{"compound": "Li₂SrTiO₄", "space_group": "No. 121", "method": "DFT-PBEsol", "θ_D from elastic constants [K]": 480.1}
{"compound": "InAlSe₂", "space_group": "No. 9", "method": "PET-OMAD-S (machine-learned potential)", "average volume per atom [Å³/atom]": 26}
{"compound": "KLiWO4", "space_group": "I-4", "method": "DFT-HSE06", "mass density [g/cc]": 3.911, "average nearest-neighbour interatomic distance [Å]": 1.949, "length of lattice vector a [Å]": 5.652, "unit-cell edge length c [Å]": 7.812, "⟨d⟩ from the K site to its 12 NNs [Å]": 3.166}
{"compound": "BeGa₂SiN₄", "space_group": "No. 121", "method": "sX-LDA", "calculated minimum direct band gap [eV]": 4.480}
{"compound": "chalcopyrite CuGaS₂", "space_group": "No. 122", "method": "rSCAN", "formation energy [eV per atom]": -0.7}
{"compound": "Nb₂NiSi₂", "space_group": "No. 71", "method": "DFT-PBEsol", "θ_D from elastic constants [K]": 593.9}
{"compound": "FeB-type TiSi", "space_group": "Pnma", "system": "-0.5% biaxial strain in the (001) plane", "expt.": "unstrained TiSi (Pnma): band gap = 0 eV (metallic, no gap)", "method": "LAK", "calculated band gap [eV]": 0.0}
{"compound": "Ba₂LuPO₆", "space_group": "No. 225", "system": "-0.8% biaxial strain in the (001) plane", "method": "DFT-r2SCAN", "lowest zone-centre optic mode frequency (negative when imaginary) [cm⁻¹]": 140.3, "mean high-frequency relative permittivity": 4.166, "mean long-wavelength refractive index": 2.041, "signed birefringence (n_ε − n_ω)": 0.002}